DFT results

Task: estimate the HSE06 (partly with r2SCAN force constants) + T-matrix and Boltzmann transport result for C-site Al in 4H-SiC (4H, hexagonal carbon site, -1 charge state, defect density 1e20 cm⁻³, electron-phonon scattering neglected, relaxation time approximation at 300 K) (remark: the same calculation in r2SCAN missed its lab check on dopants that give free carriers; the defect's scattering is probably a little low; from a small supercell, whose images affect the defect strongly).
Answer: phonon frequency at 50% cumulative lattice thermal conductivity 2.6 THz and cutoff phonon mean free path for 50% accumulation of κ_lat 1800 nm

Q: What does r2SCAN + Boltzmann transport (3- and 4-phonon and isotope scattering) give for C (Fd-3m) (at 300 K within the relaxation time approximation)?
A: The phonon frequency at 10% cumulative lattice thermal conductivity is 3.0 THz, the phonon frequency at 50% cumulative lattice thermal conductivity is 14 THz and the phonon frequency at 90% cumulative lattice thermal conductivity is 23 THz.